## Mn₂CaSr₃O₈ (space group P4mm, #99)
r²SCAN+U results
free path beyond which half of the heat is carried at 300 K by the Boltzmann equation in r2SCAN+U: 18.5 nm
share of the heat-carrying phonons' scattering that is by four-phonon collisions at 300 K by the Boltzmann equation in r2SCAN+U: 12.1 %

## V₂SiO₄ (space group Pmma, #51)
r²SCAN+U results
free path beyond which half of the heat is carried at 300 K by the Boltzmann equation in r2SCAN+U: 61.8 nm
share of the heat-carrying phonons' scattering that is by four-phonon collisions at 300 K by the Boltzmann equation in r2SCAN+U: 7.0 %

## CaVP4O12 (space group C2/c)
r²SCAN+U results
free path beyond which half of the heat is carried at 300 K by the Boltzmann equation in r2SCAN+U: 2.6 nm
share of the heat-carrying phonons' scattering that is by four-phonon collisions at 300 K by the Boltzmann equation in r2SCAN+U: 35.6 %

## MnBa₂O₄ (space group I4/mmm, #139)
r²SCAN+U results
free path beyond which half of the heat is carried at 300 K by the Boltzmann equation in r2SCAN+U: 19.8 nm
share of the heat-carrying phonons' scattering that is by four-phonon collisions at 300 K by the Boltzmann equation in r2SCAN+U: 5.8 %

## Ni₉O₁₀ (space group P-1, #2)
r²SCAN+U results
free path beyond which half of the heat is carried at 300 K by the Boltzmann equation in r2SCAN+U: 59.2 nm
share of the heat-carrying phonons' scattering that is by four-phonon collisions at 300 K by the Boltzmann equation in r2SCAN+U: 3.0 %
rise in the lattice thermal conductivity in r2SCAN+U at 300 K with one isotope of each element: 1.7 %

## V2SiO5 (space group Fddd)
r²SCAN+U results
free path beyond which half of the heat is carried at 300 K by the Boltzmann equation in r2SCAN+U: 19.4 nm
share of the heat-carrying phonons' scattering that is by four-phonon collisions at 300 K by the Boltzmann equation in r2SCAN+U: 6.9 %

## CuAgO₂ (space group C2/m, #12)
r²SCAN+U results
free path beyond which half of the heat is carried at 300 K by the Boltzmann equation in r2SCAN+U: 12.5 nm
share of the heat-carrying phonons' scattering that is by four-phonon collisions at 300 K by the Boltzmann equation in r2SCAN+U: 16.6 %

## NiCu₂O₂ (space group C2/c, #15)
r²SCAN+U results
free path beyond which half of the heat is carried at 300 K by the Boltzmann equation in r2SCAN+U: 15.1 nm
share of the heat-carrying phonons' scattering that is by four-phonon collisions at 300 K by the Boltzmann equation in r2SCAN+U: 16.5 %

## WBO₃ (space group C2/c, #15)
r²SCAN+U results
free path beyond which half of the heat is carried at 300 K by the Boltzmann equation in r2SCAN+U: 156.3 nm
share of the heat-carrying phonons' scattering that is by four-phonon collisions at 300 K by the Boltzmann equation in r2SCAN+U: 4.0 %

## PtFeKO₄ (space group P-1, #2)
r²SCAN+U results
free path beyond which half of the heat is carried at 300 K by the Boltzmann equation in r2SCAN+U: 37.9 nm
share of the heat-carrying phonons' scattering that is by four-phonon collisions at 300 K by the Boltzmann equation in r2SCAN+U: 9.1 %

## ilmenite-type TiNiO₃
r²SCAN+U results
free path beyond which half of the heat is carried at 300 K by the Boltzmann equation in r2SCAN+U: 65.8 nm
share of the heat-carrying phonons' scattering that is by four-phonon collisions at 300 K by the Boltzmann equation in r2SCAN+U: 4.0 %
rise in the lattice thermal conductivity in r2SCAN+U at 300 K with one isotope of each element: 1.0 %

## Ta₄Cu₂O₁₁ (space group P2₁/c, #14)
r²SCAN+U results
free path beyond which half of the heat is carried at 300 K by the Boltzmann equation in r2SCAN+U: 4.5 nm
mean lattice thermal conductivity with one isotope of each element at 300 K by the Boltzmann equation in r2SCAN+U: 1.64 W/(m K)
share of the heat-carrying phonons' scattering that is by four-phonon collisions at 300 K by the Boltzmann equation in r2SCAN+U: 20.1 %

## LiNiCrP₂O₈ (space group Pc, #7)
r²SCAN+U results
free path beyond which half of the heat is carried at 300 K by the Boltzmann equation in r2SCAN+U: 39.3 nm
share of the heat-carrying phonons' scattering that is by four-phonon collisions at 300 K by the Boltzmann equation in r2SCAN+U: 7.1 %

## MnNi₃Mg₃O₈ (space group R-3m, #166)
r²SCAN+U results
free path beyond which half of the heat is carried at 300 K by the Boltzmann equation in r2SCAN+U: 49.0 nm
share of the heat-carrying phonons' scattering that is by four-phonon collisions at 300 K by the Boltzmann equation in r2SCAN+U: 3.5 %

## VHfO₃ (space group Pna2₁, #33)
r²SCAN+U results
free path beyond which half of the heat is carried at 300 K by the Boltzmann equation in r2SCAN+U: 59.3 nm
share of the heat-carrying phonons' scattering that is by four-phonon collisions at 300 K by the Boltzmann equation in r2SCAN+U: 3.0 %

## VO (space group Cmcm)
r²SCAN+U results
free path beyond which half of the heat is carried at 300 K by the Boltzmann equation in r2SCAN+U: 51.2 nm
share of the heat-carrying phonons' scattering that is by four-phonon collisions at 300 K by the Boltzmann equation in r2SCAN+U: 4.1 %

## V₃TiO₈ (space group P1, #1)
r²SCAN+U results
free path beyond which half of the heat is carried at 300 K by the Boltzmann equation in r2SCAN+U: 37.9 nm
share of the heat-carrying phonons' scattering that is by four-phonon collisions at 300 K by the Boltzmann equation in r2SCAN+U: 4.1 %
share of the lattice thermal conductivity in r2SCAN+U at 300 K that is left in grains of 50 nm: 60 %